Simulation summary

According to r2SCAN+rVV10, In-doped zinc-blende Zn₀.₆₇Mg₀.₃₃O (12.5% of cation sites) with 6.25% compensating cation vacancies (σ = 0, single SQS configuration, Zn₂₃Mg₁₆In₆O₄₈) has a mean net Bader charge of Zn of 1.26 e, a mean net Bader charge of Mg of 1.73 e, a mean net Bader charge of In of 1.85 e and a mean net Bader charge of O of -1.41 e.
According to r2SCAN+rVV10, Zn₀.₆₇Mg₀.₃₃O in the flat-layer P6_3/mmc-type hexagonal structure (planarity imposed), cation sites 8.33% occupied by La and 4.17% vacant for charge neutrality (σ = 0, single SQS configuration, Zn₂₆Mg₁₆La₄O₄₈) has a mean net Bader charge of Zn of 1.29 e, a mean net Bader charge of Mg of 1.74 e, a mean net Bader charge of La of 2.03 e and a mean net Bader charge of O of -1.45 e.